DFT-r2SCAN predicts that Ta2P3 (space group P-6m2) has a basal-plane resistivity due to electron-phonon scattering at 300 K of 88.47 μΩ cm, a phonon resistivity ρph parallel to c at T = 300 K of 171.0 μΩ cm, an electron-phonon coupling constant λ of 0.941 and a mean free path of electrons at 300 K of 1.979 nm.